| compound | space group | method | result |
|---|---|---|---|
| Sm2Hf2O7 | Fd-3m | DFT-r2SCAN | ρ_calc 8.63 g/cm^3; energy above the lowest-energy combination of other phases -37 meV per atom |
| PdPo7O16 | P-1 | DFT-r2SCAN | ρ_calc 8.63 g/cm^3; energy above the lowest-energy combination of other phases 43 meV per atom; crystal binding energy relative to isolated atoms 3.66 eV per atom |
| MgRhGe | P4/nmm, #129 | DFT-r2SCAN | ρ_calc 6.53 g/cm^3; energy above the lowest-energy combination of other phases 32 meV per atom; crystal binding energy relative to isolated atoms 4.25 eV per atom; DOS at EF 0.40 per eV per atom |
| LaO(O3) | Pmn21, #31 | r2SCAN+rVV10 | ρ_calc 4.82 g/cm^3; energy above the lowest-energy combination of other phases 175 meV per atom; crystal binding energy relative to isolated atoms 4.90 eV per atom |
| NaAg3Cu12O8 | R-3m, #166 | r2SCAN+U | ρ_calc 6.01 g/cm^3; energy above the lowest-energy combination of other phases 69 meV per atom |
| ScVCoB6 | Pbam | DFT-r2SCAN | ρ_calc 4.91 g/cm^3; energy above the lowest-energy combination of other phases -4 meV per atom; crystal binding energy relative to isolated atoms 6.32 eV per atom; DOS at EF 0.41 per eV per atom |
| ErPd5As | P4/mmm, #123 | DFT-r2SCAN | ρ_calc 11.03 g/cm^3; energy above the lowest-energy combination of other phases -51 meV per atom; DOS at EF 0.26 per eV per atom |
| CsNaPdP2 | Cmcm | r2SCAN+rVV10 | ρ_calc 4.34 g/cm^3; energy above the lowest-energy combination of other phases 7 meV per atom; crystal binding energy relative to isolated atoms 3.31 eV per atom |